{"formula": "Cs₂SrZn₂S₄(010) surface", "sg": "C2/m", "case": "slab thickness = 8.1 Å", "xc": "PBEsol", "conduction band minimum below the vacuum level [eV]": 2.43}
{"formula": "V2NiCu", "sg": "P4/mmm", "case": "(110) surface, 3.5 Å film", "xc": "r2SCAN", "work function φ [eV]": 4.15}
{"formula": "Ag3PS3", "sg": "R3c", "xc": "MACE-MPA-0 (machine-learned potential)", "remark": "doubtful: it relaxed to a cell whose proportions differ from the given one's by over 8%", "bulk modulus B0 [GPa]": 32}
{"formula": "K₄PbF₆", "sg": "R-3c", "xc": "CAM-B3LYP", "calculated largest gap near EF [eV]": 9.070, "calculated electronic gap between occupied and empty levels [eV]": 9.070}